InGa3Al2P4As2 [Cm]
functional: vdW-DF3-opt1
remark: doubtful: it includes the strain energy of another functional's geometry
ΔH_mix relative to Ga2AlP2As (Cm) and In2AlP2As (Cm): 10.01 meV/atom